DFT results

## InGaAl2S4Se2 in Cm
B1WC results
remark: doubtful: it includes the strain energy of another functional's geometry
E_mix (ref. InAlS₂Se and GaAlS₂Se, both Cmc21): 5.478 meV per atom